First-principles data

With scattering in proportion to the density of states in r²SCAN with spin-orbit coupling, we obtain for Ru2TiGe [Fm-3m] (temperature: 900, doping: 20) a Seebeck coefficient with 10²⁰ electrons per cm³ at 900 K, with scattering in proportion to the density of states of 124 μV/K and a Seebeck coefficient with 10²⁰ holes per cm³ at 900 K, with scattering in proportion to the density of states of 86 μV/K.

Calculations on antifluorite dicalcium germanide (temperature: 900, doping: 20) with scattering in proportion to the density of states in r²SCAN with spin-orbit coupling yield a Seebeck coefficient with 10²⁰ electrons per cm³ at 900 K, with scattering in proportion to the density of states of -190 μV/K and a Seebeck coefficient with 10²⁰ holes per cm³ at 900 K, with scattering in proportion to the density of states of 488 μV/K.